DFT results

ZnWO4 (P21/c), (010) surface, 9.3 Å film
functional: WC
remark: doubtful: it includes the strain energy of another functional's geometry
surface energy: 0.4 J/m²

Rb2TlBr3 (Immm), (100) surface, 9.5 Å film
functional: DFT-HSE06
surface energy: 0.2 J/m²

(0 0 1) YRh4Ge2 surface (P42/mnm, No. 136), 9.6 Å thin film
functional: DFT-PBEsol
surface energy: 2.2 J/m²

Ti2ZnAl (P4/mmm), (110) surface, 9.9 Å film
functional: MS1
remark: doubtful: it includes the strain energy of another functional's geometry
surface energy: 1.8 J/m²

(11-20) V2GaC surface (R-3m, No. 166), 8.7 Å thin film
functional: BLYP
remark: doubtful: it includes the strain energy of another functional's geometry
surface energy: 2.0 J/m²

(0 0 1) Cs2Po5 surface (C2/m, No. 12), 15.9 Å thin film
functional: PET-MAD-S 1.6 (machine-learned potential)
surface energy: 0.2 J/m²

(11-20) Mg4IrRhGe2 surface (P-6m2, No. 187), 10.7 Å thin film
functional: DFT-PBEsol
surface energy: 1.3 J/m²

(1 0 0) ordered Ga0.8Al0.2P0.2Sb0.8 surface (Imm2, No. 44), 4.2 Å thin film
functional: DFT-PBEsol
surface energy: 0.5 J/m²

(10-10) Li3CeBi2 surface (P-3m1, No. 164), 12.1 Å thin film
functional: HSEsol
remark: doubtful: it includes the strain energy of another functional's geometry
surface energy: 0.9 J/m²

(10-10) RhPdAs surface (P-62m, No. 189), 5.6 Å thin film
functional: DFT-PBEsol
surface energy: 1.6 J/m²

(0 1 0) α-lead dioxide surface, 11.9 Å thin film
functional: HSE12s
remark: doubtful: it includes the strain energy of another functional's geometry
surface energy: 1.0 J/m²

(0 0 1) Au3Sn2Ge2 surface (C2/m, No. 12), 12.5 Å thin film
functional: DFT-PBEsol
surface energy: 0.8 J/m²

(1 0 0) Rh2CoSn surface (I4/mmm, No. 139), 6.0 Å thin film
functional: PET-OMat-S (machine-learned potential)
surface energy: 1.6 J/m²

Ni3C (nickel carbide) (P6322, No. 182), (11-20) slab, 6.8 Å thin film
functional: DFT-HSE06
remark: doubtful: it includes the strain energy of another functional's geometry
surface energy: 2.3 J/m²

Na2ThF6 (P-31m), (11-20) surface, 5.6 Å film
functional: PET-MAD-S 1.6 (machine-learned potential)
surface energy: 0.4 J/m²

PdCu5Zn6 (Cmmm), (010) surface, 5.7 Å film
functional: DFT-HSE06
remark: doubtful: it includes the strain energy of another functional's geometry
surface energy: 1.3 J/m²

(11-20) FeCo3Ni4 surface (R3m, No. 160), 3.7 Å thin film
functional: PET-OMat-S (machine-learned potential)
surface energy: 2.4 J/m²

CoSi (cobalt monosilicide) (Pnma, No. 62), (1 0 0) slab, 7.9 Å thin film
functional: MACE-MPA-0 (machine-learned potential)
surface energy: 2.4 J/m²

(1 1 0) Mg4Ag5Sn surface (P4/mmm, No. 123), 4.8 Å thin film
functional: DFT-r2SCAN
surface energy: 0.7 J/m²

MnO2 (I4/m), (110) surface, 13.7 Å film
functional: DFT-HSE06
remark: not the ground state
surface energy: 0.9 J/m²

(11-20) CdZn2STe2 surface (P3m1, No. 156), 8.5 Å thin film
functional: SevenNet-0 (machine-learned potential)
surface energy: 0.2 J/m²

(1 0 0) Sr2AlO4 surface (I4/mmm, No. 139), 9.4 Å thin film
functional: DFT-HSE06
remark: doubtful: it includes the strain energy of another functional's geometry
surface energy: 0.9 J/m²

RbCaCl3 (rubidium calcium chloride) (P4/mbm, No. 127), (1 0 0) slab, 7.4 Å thin film
functional: HSE12
remark: doubtful: it includes the strain energy of another functional's geometry
surface energy: 0.2 J/m²

(1 1 0) AuAsTe surface (Pnma, No. 62), 8.5 Å thin film
functional: mBEEF
remark: doubtful: it includes the strain energy of another functional's geometry
surface energy: 0.3 J/m²

RbCl2F (Cm), (010) surface, 4.6 Å film
functional: GAM
remark: doubtful: it includes the strain energy of another functional's geometry
surface energy: 0.1 J/m²

YAlN2 (Pna21), (010) surface, 3.5 Å film
functional: PET-OMat-S (machine-learned potential)
surface energy: 1.2 J/m²

(0 1 0) double perovskite Ca2CrSbO6 surface, 8.3 Å thin film
functional: DFT-PBEsol
surface energy: 1.0 J/m²

(1 1 0) ScZrRu2 surface (Fm-3m, No. 225), 9.0 Å thin film
functional: SevenNet-0 (machine-learned potential)
surface energy: 1.7 J/m²

Ta5Mo4Co (P4/mmm), (110) surface, 9.0 Å film
functional: DFT-HSE06
remark: doubtful: it includes the strain energy of another functional's geometry
surface energy: 2.8 J/m²

In3Al2P5 (Cm), (010) surface, 8.1 Å film
functional: r2SCAN+D4
surface energy: 0.9 J/m²

Ti2TaSn (P4/mmm), (110) surface, 9.6 Å film
functional: mBEEF
remark: doubtful: it includes the strain energy of another functional's geometry
surface energy: 1.7 J/m²

(1 1 0) V3C surface (Cmcm, No. 63), 8.4 Å thin film
functional: DFT-HSE06
remark: doubtful: it includes the strain energy of another functional's geometry
surface energy: 3.6 J/m²